Pt2Ni3 in R-3m / HISS / density of states within about 0.2 eV of the Fermi level 0.258 states/eV per atom / spin polarisation near the Fermi level 1.16 % / largest spin moment on one atom 1.274 μB
Ag2Al in P21/m / HSE06 / density of states within about 0.2 eV of the Fermi level 0.200 states/eV per atom
BaMg2Cu2 in I4/mmm, uniaxially strained by +0.75% along [001] / LDA / density of states within about 0.2 eV of the Fermi level 0.558 states/eV per atom / energy relative to the unstrained cell 0.088 meV/atom / uniaxial stress, positive in tension 0.263 GPa
rock-salt zirconium carbide in Fm-3m, uniaxially strained by +1% along [111] / rev-vdW-DF2 / density of states within about 0.2 eV of the Fermi level 0.151 states/eV per atom / mean Fermi velocity 5.473 10⁵ m/s / energy relative to the unstrained cell 1.557 meV/atom / uniaxial stress, positive in tension 3.853 GPa
Zn4Si in I4/m, at the lattice parameters of Al4Si / BLYP / density of states within about 0.2 eV of the Fermi level 0.364 states/eV per atom
TaMo2N3 in Amm2, at the lattice parameters of TaNb2N3 / HSE06 / density of states within about 0.2 eV of the Fermi level 0.456 states/eV per atom
Co2RhAl3 in Cmmm, at the lattice parameters of Ru2RhAl3 / r2SCAN / density of states within about 0.2 eV of the Fermi level 0.463 states/eV per atom
HfVW2 in Cmmm, at the lattice parameters of NbVW2 / HSEsol / density of states within about 0.2 eV of the Fermi level 0.733 states/eV per atom / mean Fermi velocity 4.825 10⁵ m/s